Simulation summary

## monoclinic Ba₂Si₃O₈ (P2₁)
DFT (r2SCAN) results
electronic permittivity by r2SCAN: 2.68